optB86b-vdW predicts that a 2D form of Bi1 Sb1 Te3 has a valence band maximum below the vacuum level of 5.3 eV. PBEsol gives a 2D form of ordered Hf0.5Zr0.5S2 (uniaxial strain εxx = +2.4%, x ∥ shortest lattice vector) a valence band maximum below the vacuum level of 6.3 eV. HSE06+D3(BJ) predicts that a sheet of InGaSe2 (+0.75% biaxial strain in its plane) (remark: doubtful) has a valence band maximum below the vacuum level of 6.3 eV. r²SCAN+SOC gives a sheet of WSSe (-1% biaxial strain in its plane) (remark: doubtful) a valence band maximum below the vacuum level of 5.0 eV. LAK predicts that a 2D form of ordered Sb2S1.5Te1.5 (in-plane εxx = εyy = +2%) (remark: doubtful) has a valence band maximum below the vacuum level of 6.2 eV. r2SCAN gives a sheet of VCrCl6 (-0.5% uniaxial strain in its plane, at right angles to a shortest lattice vector) a valence band maximum below the vacuum level of 6.6 eV. r²SCAN+rVV10 predicts that a 2D form of Ge1 Se8 Si1 Sn2 (in-plane εxx = εyy = +2.4%) has a valence band maximum below the vacuum level of 6.3 eV. WC gives a 2D form of Sb1 Sc1 Se1 Te2 (remark: doubtful) a valence band maximum below the vacuum level of 5.7 eV. PBEsol gives a 2D form of S1 Se1 Sn1 (remark: doubtful) a valence band maximum below the vacuum level of 6.3 eV. r2SCAN predicts that a 2D form of MoSe2 (molybdenum diselenide) (in-plane εxx = εyy = +1%) has a valence band maximum below the vacuum level of 5.6 eV. BLYP predicts that a 2D form of As2 S2 Se1 (in-plane εxx = εyy = +2%) has a valence band maximum below the vacuum level of 5.4 eV. HSE06@PBE predicts that a 2D form of Bi1 Br5 I1 Sb1 (in-plane εxx = εyy = +0.75%) (remark: doubtful) has a valence band maximum below the vacuum level of 7.3 eV. WC predicts that a 2D form of Pt1 S2 Se2 Sn1 (remark: doubtful) has a valence band maximum below the vacuum level of 5.4 eV. PBEsol gives a sheet of AuHO2 (+1.5% uniaxial strain along a shortest lattice vector, other dimensions held) (remark: doubtful) a valence band maximum below the vacuum level of 6.4 eV. MS2 gives a sheet of W2S3Se (+2% biaxial strain in its plane) (remark: doubtful) a valence band maximum below the vacuum level of 5.8 eV. PBE gives a 2D form of S1 Se5 W3 (in-plane εxx = εyy = +0.5%) (remark: doubtful) a valence band maximum below the vacuum level of 5.1 eV. optB88-vdW predicts that a 2D form of S2 Se4 Sn3 (in-plane εxx = εyy = +1.6%) (remark: doubtful) has a valence band maximum below the vacuum level of 6.3 eV. PBE+D3(BJ) gives a 2D form of Bi2 O1 S2 a valence band maximum below the vacuum level of 5.2 eV. WC predicts that a 2D form of Pt1 S2 Se2 Zr1 (uniaxial strain εxx = +3%, x ∥ shortest lattice vector) (remark: doubtful) has a valence band maximum below the vacuum level of 5.9 eV. r2SCAN predicts that a sheet of ReNbS2Te2 (remark: doubtful) has a valence band maximum below the vacuum level of 4.4 eV. optB88-vdW gives a sheet of MoWTe4 (+1.5% biaxial strain in its plane) a valence band maximum below the vacuum level of 4.4 eV. PBEsol predicts that a sheet of TiZrSe4 (on the lattice of HfZrSe4) has a valence band maximum below the vacuum level of 5.5 eV. PBEsol predicts that a sheet of NiPO3 (remark: not the ground state) has a valence band maximum below the vacuum level of 7.1 eV. revPBE predicts that a 2D form of ordered TiS1.5Se0.5 (+2% uniaxial strain along the shortest lattice vector, other dimensions fixed) has a valence band maximum below the vacuum level of 6.3 eV.